Computed values

rock-salt MnO (Fm-3m) (start: HSE06) was studied in spin-polarised G0W0@HSE06 (with PBEsol+U's spin-orbit coupling added), where its SOC-corrected G₀W₀ bandgap (HSE06 starting point) equals 3.72 eV, its splitting between majority- and minority-spin CBMs (HSE06-based G0W0, SOC included) equals 0.00 eV and its energy of the lowest unoccupied d state above the CBM (G0W0 on HSE06, with SOC) equals 2.02 eV.
CdF4V (P21/c) (start: HSE06) was studied in spin-polarised G0W0@HSE06 (with PBE+U's spin-orbit coupling added), where its SOC-corrected G₀W₀ bandgap (HSE06 starting point) equals 3.35 eV, its splitting between majority- and minority-spin CBMs (HSE06-based G0W0, SOC included) equals 0.09 eV and its energy of the lowest unoccupied d state above the CBM (G0W0 on HSE06, with SOC) equals 4.01 eV.